Computed values

According to HSE06@PBE, BaLa2O6Zr (space group P2_1/c, #14) has a calculated min. direct gap of 4.029 eV.